{"formula": "a-InGaZnO4 cooled at a rate of 270 × 10¹² K/s", "case": "O atom (bonded to 2 Ga; 2.62 Å from the defect) at interstitial H (charge +1; as a hydroxyl; nearest metals Zn at 2.5 Å, In at 2.8 Å, In at 2.8 Å, Ga at 3.0 Å and In at 3.1 Å)", "xc": "r2SCAN", "remark": "such values missed their lab check; a learned potential made the glass", "¹⁷O quadrupolar coupling constant C_Q [MHz]": 4.79, "electric field gradient asymmetry parameter": 0.86}